Simulation summary

YTiOsO6 (P312)
functional: HSE06 hybrid DFT
remark: without LO-TO splitting
highest zone-center phonon: 745 cm⁻¹